formula & space group & case & method & remark & result \\
\hline
AgAlO2 & P63/mmc & Al vacancy & DFT-HSE06 & - & (-/2-) double acceptor level above the valence band 0.83 eV; (-/2-) double acceptor level below the conduction band 2.01 eV; (2-/3-) triple acceptor level above the valence band 1.43 eV; (2-/3-) triple acceptor level below the conduction band 1.42 eV \\
monoclinic Tm$_{4}$O$_{4}$(BO$_{3}$)Cl & P2$_{1}$/c & Va$_{\mathrm{O}}$, site 4e at 0.08 0.62 0.59 & DD-RSH-CAM & further charges may be stable; 4f levels left out & (2+/+) double donor level above the valence band 4.99 eV; (2+/+) double donor level below the conduction band 3.08 eV; (+/0) donor level above the valence band 5.59 eV; (+/0) donor level below the conduction band 2.48 eV; (0/-) acceptor level above the valence band 6.89 eV; (0/-) acceptor level below the conduction band 1.19 eV \\